When wurtzite CdS (+2.25% shear, axes [0001] and [11̄00]) is calculated with GGA-PBEsol, the lowest optical phonon at the zone centre (negative if imaginary) is 41.83 cm⁻¹.